- triclinic W3Nb2HfMgLi2O18 [P1]: r²SCAN formation enthalpy -2.69 eV/atom